Calculated properties

* IrAl in Pm-3m, Cu on Al's site: RPBE + defect scattering theory (remark: not checked against measurements; may not be converged with the cell's size; spin-orbit coupling would change it) dilute-limit defect resistivity per at.% 6.35 μΩ cm per at.%
* EtOH adsorbed on bare β-Ga2O3(010), coverage 0.73 × 10¹⁴ cm⁻², molecular state: HSE06-D3//r2SCAN+rVV10 (remark: the surface is metastable, as it has a lower form) electronic adsorption energy ΔE_ads, exothermic negative -1.92 eV
* Pca2_1 Hf0.5Zr0.5O2:(Gd,Si) with 6.25% Gd and 3.12% Si on the cation sublattice and 1.56% charge-compensating V_O on the O sublattice, zero external stress, one special quasi-random Zr15Hf14Gd2SiO63 cell, domain-wall-free switching with interchange of the spacer and polar layers: r2SCAN+rVV10 (remark: includes an atom's hop to another site) average relative displacement of anions and cations on polarization reversal 0.470 Å, average dynamical charge per anion along the switching path -1.95 e
* bare Mo(110) surface, ordered monolayer of the thiol C2H6S (R-SH → RS* + ½ H2, R = ethyl), packing density 4.77 molecules/nm², 1 per supercell: BEEF-vdW on rev-vdW-DF2 geometries (remark: not checked against measurements) reaction energy per molecule relative to the uncoated surface and gas-phase molecules (negative = favorable) -2.21 eV, bare-surface work function Φ0 4.79 eV
* 6-fold site of α-AlF3(01-12), vacancy left by removing a top Al atom (originally bonded to 6 F) and 3 F, surface area of 1.92 nm² per cell: RPBE//r2SCAN+rVV10 (remark: not checked against measurements) change in energy once the other metal atoms can change sites -0.20 eV
* gas-phase dissociative electron attachment e⁻ + AlH(nBu) → AlH + nBu⁻: PBE0-D3(BJ)//ωB97X-D3(BJ) (remark: not checked against measurements) thermochemical reaction threshold ΔE(0 K) 2.05 eV
* 0.25 ML O(fcc)/Ir(111)-(2×2), W atom (bonded to 5 Cl, and to O of the surface) of intact adsorbed WCl5, adsorbed at an areal density of 0.98/nm²: PBEsol ΔSCF on r2SCAN+rVV10 geometries (remark: its lab check passed, but had no case like this; its calibration, in a metal, may not carry over; a bond of the surface opens; less sure for a transition metal in a compound) W 4f7/2 binding energy (referenced to the Fermi level, calibrated to one measured line) 33.07 eV
* Pca2₁ ZrO2 with 3.12% Ba on cation sites, compensated by vacancies on 1.56% of O sites, (111)-oriented film at +3% epitaxial strain, biaxial, one Zr31BaO63 special quasirandom structure, uniform switching through the Pbcm phase, oxygen ions passing through the cation planes: r2SCAN+rVV10 (remark: not checked against measurements) activation barrier for ferroelectric switching 149.0 meV per formula unit, relative energy of the reversed state (initial state = 0, dopants not redistributed) 1.1 meV per formula unit, spontaneous polarization Ps (half the switched charge along c) 72.8 μC cm⁻², out-of-plane spontaneous polarization 40.9 μC cm⁻²
* interstitial O in the subsurface of Si-terminated C54-TiSi2(111), axes a < b < c, the most weakly bound atom of an adsorbed layer of 4.4 O atoms/nm² (3 per cell), with the others left on the surface, most stable site 2.15 to 4.3 Å deep: RPBE on rescaled rev-vdW-DF2 geometries (remark: the same calculation in rev-vdW-DF2 missed its lab check on pure metals; the clean surface is partly reconstructed) energy with respect to surface-adsorbed O 2.21 eV
* free-standing (001) slab of polar orthorhombic (Pca21) HfO2 with 6 cation layers, polar axis ∥ c, biaxial strain ε = +1.5%, 1 × (OH⁻ on the +P face, H⁺ on the −P face) added per 27 Å² surface cell: r2SCAN+rVV10 (remark: not checked against measurements) effective co-ordination number of cation layer 1, counting inwards from the face with positive bound polarisation charge 5.5, effective co-ordination number of cation layer 2, counting inwards from the face with positive bound polarisation charge 6.8, effective co-ordination number of cation layer 3, counting inwards from the face with positive bound polarisation charge 6.8, effective co-ordination number of cation layer 4, counting inwards from the face with positive bound polarisation charge 6.8, effective co-ordination number of cation layer 5, counting inwards from the face with positive bound polarisation charge 6.6, effective co-ordination number of cation layer 6, counting inwards from the face with positive bound polarisation charge 5.7
* amorphous phase of In-Ga-Zn-O with 5:1:6 cation stoichiometry, nearest metal to an H on metal at an O vacancy holding one H (charge +1): LAK on r2SCAN geometries (remark: such values missed their lab check; a learned potential made the glass; some sites include a lasting rearrangement of the glass) zinc-67 quadrupolar coupling magnitude C_Q averaged across 4 sites where the atom is zinc 17.2 MHz, ⁶⁷Zn NMR quadrupolar coupling magnitude abs(C_Q), lowest of 4 Zn sites 12.8 MHz, ⁶⁷Zn NMR quadrupolar coupling magnitude abs(C_Q), highest of 4 Zn sites 20.6 MHz, ⁶⁷Zn C_Q magnitude std. dev. (1σ, 4 Zn sites) 3.2 MHz
* aqueous cleavage of the Si-Si bond of Si(OH)3-SiH2BH3⁻ (a cluster model of boron-doped silicon) by F⁻, associative attack at 1 molar etchant, with 3 more water molecules included explicitly: PBE0-D3(BJ)/SMD//B3LYP-D4 (remark: this method missed its lab check; continuum solvation is poor at so high a charge) ΔG of the reactant complex vs. separated reactants (25 °C) 20.2 kJ/mol, Gibbs free energy change at 25 °C from the separated reactants to transition state 1 (Si-F bond-forming step) 65.5 kJ/mol, ΔG(INT) vs. separated reactants (adduct, 25 °C) 57.0 kJ/mol, ΔG(separated reactants → TS2) at 25 °C (H transfer with Si–Si bond breaking) 112.9 kJ/mol, product-complex free energy at 25 °C, referenced to the free reactants -66.7 kJ/mol